Q: What does r²SCAN give for Cu1 Se4 Ti2 in C2/m, #12?
A: The elastic stiffness constant C44 is 32.9 GPa, the elastic stiffness constant C55 is 29.6 GPa, the elastic stiffness constant C66 is 39.3 GPa, the elastic stiffness constant C15 is 4.7 GPa, the elastic stiffness constant C25 is -3.7 GPa and the elastic stiffness constant C35 is -10.6 GPa.

Q: What does r2SCAN+rVV10 give for C8H6Br2HgN4 in P21/c, #14?
A: The calculated E_g is 2.20 eV.

Q: What does r²SCAN give for Al3 Cr1 Ta2 in R-3m, #166?
A: The EFG tensor eigenvalue V_zz for Ta is 6.30 ×10²¹ V/m², the (V_xx − V_yy)/V_zz at the Ta site is 0.01, the magnitude of the Ta quadrupole coupling constant is 483 MHz, the highest Ta NQR frequency is 104 MHz, the EFG tensor eigenvalue V_zz for Cr is 0.88 ×10²¹ V/m² and the (V_xx − V_yy)/V_zz at the Cr site is 0.71.

Task: estimate the r²SCAN result for In3 Ni1 Pt12 in P4/mmm, #123.
Answer: ΔH_f -0.33 eV per atom

Q: What does r²SCAN give for La2 Pd5 in Cccm, #66?
A: The reflectance at 450 nm is 48 %, the reflectance at 550 nm is 43 %, the reflectance at 633 nm is 44 % and the reflectance at 650 nm is 44 %.

Task: estimate the r²SCAN result for Ag1 Au2 Ca3 in P4/mmm, #123.
Answer: elastic stiffness constant C11 72.2 GPa, elastic stiffness constant C12 39.4 GPa, elastic stiffness constant C13 38.4 GPa, elastic stiffness constant C33 70.7 GPa, elastic stiffness constant C44 21.2 GPa and elastic stiffness constant C66 21.9 GPa

Q: What does r²SCAN give for Ba1 F5 Y1 in P-1, #2?
A: The 5p orbital population per Ba atom (occupied states) is 5.9, the occupied Ba 5p band centre relative to the VBM is -8.55 eV, the 4d orbital population per Y atom (occupied states) is 0.9, the occupied Y 4d band centre relative to the VBM is -2.25 eV, the 2p orbital population per F atom (occupied states) is 5.7 and the occupied F 2p band centre relative to the VBM is -1.44 eV.

Q: What does r²SCAN give for Cr5Sb4 in I4/m?
A: The distance between the nearest chromium and antimony atoms is 2.74 angstrom.

Task: estimate the r2SCAN with spin–orbit coupling result for Ge4 Lu1 N7 Sr1 in P63mc, #186.
Answer: r2SCAN band gap with spin-orbit coupling 2.11 eV

Q: What does r²SCAN give for Bi2 Li8 Po1 in Immm, #71?
A: The conduction-band effective mass is 0.38 m₀.

Task: estimate the r²SCAN result for Fe25 Mo4 in I-43m, #217.
Answer: shortest Fe–Fe distance 2.38 angstrom and distance between the nearest molybdenum and iron atoms 2.55 angstrom

Q: What does r²SCAN give for In3 Ir2 Sc3 in P-62m, #189?
A: The B_0 is 110 GPa.